## CaSn2O3 [Pnma]
r2SCAN+rVV10 results
formation energy: -2.04 eV per atom